Simulation summary

| formula | symmetry | system | experiment | theory | remark | result |
|---|---|---|---|---|---|---|
| KPF$_6$ | R$\bar{3}$ | (11$\bar{2}$0) surface, 3.7 Å film | - | HSE12s | - | theoretical bandgap energy 10.09 eV |
| ScRhNi4 | F-43m | - | - | PBEsol | - | near-Fermi-level density of states (DOS, window half-width ≈ 0.4 eV) 1.562 states/eV per atom; degree of spin polarisation around E$_F$ -23.75 %; largest on-site spin moment 0.357 μB |
| Ti$_2$IrRhNi$_2$Al$_2$ | P$\bar{4}$m2 | neutral aluminum vacancy defect, 32-atom cell | - | HSE06 | - | near-Fermi-level density of states (DOS, window half-width ≈ 0.4 eV) 0.531 states/eV per atom |
| L10 CoPt | P4/mmm | silver substitutional on cobalt, 1 in 16 | - | r2SCAN | - | substitution energy 0.86 eV |
| indium gallium aluminum antimonide (In$_4$Ga$_3$AlSb$_8$) | Pm | mercury substitutional on gallium (site 1 of 3), 1 in 6 | - | PBEsol | - | substitution energy 0.57 eV |
| Sc$_3$Ru$_3$BP$_2$ | P$\bar{6}$2m | - | - | r2SCAN | - | a-axis length 6.565 angstrom; c lattice constant 3.402 angstrom |
| wurtzite-derived Mg$_2$SbN$_3$ | - | (110) surface, 10.2 Å film | - | HISS+SOC | - | theoretical minimum direct band gap 2.993 eV |
| wolframite-type ScNbO4 | P2/c | (110) surface, 3.7 Å film | - | HSE12s | - | VBM depth below vacuum 8.31 eV |
| titanium vanadium germanide (Ti$_2$VGe$_2$) | P4/mbm | (100) surface, 9.8 Å film | - | PBEsol | - | theoretical bandgap energy 0.00 eV |
| Mg$_2$SiO$_4$ | P$\bar{3}$m1 | tellurium substitutional on silicon, 1 in 6 | undoped Mg2SiO4 (forsterite, Pnma): optical gap 7.5 eV (single crystal, onset of absorption, possibly excitonic, band gap may be higher, optical transmission) | r2SCAN | - | theoretical largest energy gap near the Fermi level 3.506 eV; theoretical E$_{LUMO}$ − E$_{HOMO}$ 3.506 eV |
| tantalum germanide (Ta$_2$Ge) | I4/mcm | (101) surface, 8.0 Å film | - | r2SCAN | - | surface energy 2.21 J/m² |
| Sc-Ru-Ga compound ScRu$_2$Ga$_2$ | P4/mbm | (100) surface, 3.5 Å film | - | r²SCAN+SOC | doubtful: it includes the strain energy of another functional's geometry | surface energy 1.84 J/m² |
| Hf-V-Co compound Hf$_2$V$_3$Co | R$\bar{3}$m | neutral hafnium vacancy defect, 24-atom cell | - | r2SCAN | - | mean outward relaxation of the nearest neighbours around the defect 0.005 angstrom; greatest distance moved by any host atom 0.068 angstrom |
| Ga5NP4 | I-4 | - | - | MACE-MPA-0+D3(BJ) (machine-learned potential) | - | Debye temperature Θ$_D$ from the average sound velocity 390.1 K |
| hafnium tantalum niobium carbide (Hf$_3$TaNb$_3$C$_7$) | Cm | neutral carbon vacancy defect (site 5 of 7), 42-atom cell | - | r²SCAN+D3(BJ)+SOC | - | near-Fermi-level density of states (DOS, window half-width ≈ 0.4 eV) 0.258 states/eV per atom |
| Rh2O3(II)-type Fe$_2$O$_3$ | - | - | Fe2O3 (hematite, R-3c): band gap 2.2 eV; Fe2O3 (α, corundum, R-3c): ordered moment 5 μB (for Fe, approximate, neutron diffraction) | M08-SO | - | theoretical largest energy gap near the Fermi level 6.138 eV; theoretical E$_{LUMO}$ − E$_{HOMO}$ 6.138 eV; largest on-site spin moment 4.392 μB |
| Ti-Mo compound TiMo$_4$ | R$\bar{3}$m | (0001) surface, 18.1 Å film | - | r2SCAN | - | near-Fermi-level density of states (DOS, window half-width ≈ 0.2 eV) 0.611 states/eV per atom |
| Ti3Zr2C2N3 | C2/m | - | - | PBEsol | - | E$_f$ -1.53 eV/atom |
| manganese aluminum silicide (MnAl$_6$Si$_2$) | P$\bar{6}$2m | (10$\bar{1}$0) surface, 5.9 Å film | - | PBEsol | - | near-Fermi-level density of states (DOS, window half-width ≈ 0.2 eV) 0.401 states/eV per atom; largest on-site spin moment 1.156 μB |
| Zn-Ga compound Zn$_4$Ga | C2/m | - | - | PBEsol | - | a-axis length 4.838 angstrom; unit cell dimension b 2.906 angstrom; c lattice constant 10.72 angstrom; mass per unit volume 7.400 g/cm³; nearest-neighbor distance averaged over all atoms 2.626 angstrom; average bond length from Ga to its 12 closest atoms 2.789 angstrom |
| hafnium niobium iridium oxide (HfNb$_2$IrO$_8$) | Cmmm | - | - | PBEsol | - | near-Fermi-level density of states (DOS, window half-width ≈ 0.4 eV) 0.145 states/eV per atom; G$_{Hill}$ 94.51 GPa; Young's modulus (Voigt–Reuss–Hill average) 251.8 GPa; ν$_{VRH}$ 0.332; polycrystalline longitudinal sound velocity 6.799 km s⁻¹; transverse sound velocity v$_t$ of the polycrystalline aggregate 3.406 km s⁻¹ |
| Cu6AuSn | P-6m2 | - | - | LDA | - | near-Fermi-level density of states (DOS, window half-width ≈ 0.4 eV) 0.302 states/eV per atom |
| hafnium titanium aluminum carbide (HfTi$_4$Al$_2$C$_3$) | R$\bar{3}$m | neutral carbon vacancy defect (next to 3 Hf and 3 Ti), 40-atom cell | - | r²SCAN+SOC | - | near-Fermi-level density of states (DOS, window half-width ≈ 0.4 eV) 0.370 states/eV per atom |
| La$_8$Sb$_3$As$_2$S$_3$ | C2/m | - | - | WC | - | cell volume per atom 29.3 Å³ per atom |